Computed values

At the PBEsol level, CaYTeSe [R3m] shows a volume of 26 A^3/atom.